Calculated properties

Compound & Case & Theory & Remark & Core-level Mn 2p3/2 binding-energy shift (relative to Mn bonded to 8 C in gaseous Mn(MeCp)(CO)3) [eV] \\
\hline
(101) surface of α-cristobalite SiO2 with a single-silanol density of 4.9 nm⁻² & Mn atom (in C3MnO3; bonded to 3 C, and to 2 O of the surface) of the adsorbed product of the step O-H* + Mn(MeCp)(CO)3 → O-Mn(CO)3* + MeCpH, coverage 0.61 per nm² & PBEsol ΔSCF on r2SCAN+rVV10 geometries & not checked against measurements; the product may have lower forms; less sure for a transition metal in a compound & 0.64 \\